* (110) SrLaAuGe surface (F-43m), 5.3-Å-thick slab: DFT-r2SCAN surface energy 0.63 J/m²
* (11-20) RaO surface (P6₃/mmc), 11.6-Å-thick slab: PET-MAD-S 1.6 (machine-learned potential) (remark: doubtful) surface energy 0.07 J/m²